HSE06 hybrid DFT gives Pt2AuCu3 [P4/mmm] a compression modulus of 176 GPa.
PET-MAD-S 1.6 (machine-learned potential) predicts that tetragonal SrAuSi [No. 119] has a compression modulus of 61 GPa.
GGA-PBEsol gives orthorhombic CsRbNa$_2$Ti$_2$O$_6$ [No. 38] a compression modulus of 63 GPa.
HISS predicts that tetragonal Y$_2$Sc$_4$In$_2$PN [No. 139] has a compression modulus of 89 GPa.
GGA-PBEsol predicts that tetragonal HfMo$_5$ [No. 123] has a compression modulus of 237 GPa.
PET-OMAD-S (machine-learned potential) gives HfRu2TiO8 [Cmmm] a compression modulus of 233 GPa.
GGA-PBEsol predicts that monoclinic CsLaTi$_2$O$_6$ [No. 12] has a compression modulus of 98 GPa.
PET-OMAD-S (machine-learned potential) gives Ge2SnTeS3 [Cm] a compression modulus of 35 GPa.
PET-OMat-S (machine-learned potential) gives LaLuNiCu [Amm2] a compression modulus of 62 GPa.
PET-MAD-S 1.6 (machine-learned potential) predicts that tetragonal Lu$_2$MoO$_6$ [No. 121] has a compression modulus of 134 GPa.
GGA-PBEsol predicts that cubic Ba$_2$GaTaO$_6$ [No. 225] has a compression modulus of 169 GPa.
HSE06 hybrid DFT gives Sc2ZrS4 [Cmmm] a compression modulus of 81 GPa.
GGA-PBEsol gives hexagonal Y$_3$NiLi$_2$Al$_3$ [No. 189] a compression modulus of 58 GPa.
GGA-PBEsol predicts that SrCa2LaNi [P4/mmm] has a compression modulus of 29 GPa.
GGA-PBEsol predicts that orthorhombic Y$_4$NS$_3$ [No. 65] has a compression modulus of 111 GPa.
GGA-PBEsol gives La6Al3ZnCd2 [Cmmm] a compression modulus of 51 GPa.
PET-OMAD-S (machine-learned potential) gives cubic AgIn$_2$ [No. 225] a compression modulus of 57 GPa.
MACE-MPA-0 (machine-learned potential) gives tetragonal YTiSe [No. 129] a compression modulus of 71 GPa.
MACE-MPA-0 (machine-learned potential) predicts that tetragonal HfPtPd$_2$ [No. 139] has a compression modulus of 182 GPa.
GGA-PBEsol predicts that Sc4InC2S [P-6m2] has a compression modulus of 104 GPa.
r2SCAN meta-GGA gives monoclinic Sc$_2$O$_2$S [No. 15] a compression modulus of 143 GPa.
GGA-PBEsol predicts that rhombohedral MgBi$_2$ZrO$_6$ [No. 148] has a compression modulus of 95 GPa.
GGA-PBEsol gives tetragonal RuIrGa$_2$ [No. 123] a compression modulus of 239 GPa.
GGA-PBEsol predicts that tetragonal LiCd$_2$GaO$_4$ [No. 121] has a compression modulus of 89 GPa.